DFT results

compound; symmetry; functional; cell volume per atom [Å³ per atom]
Br2PdSe6; P-1; r2SCAN+rVV10; 26.7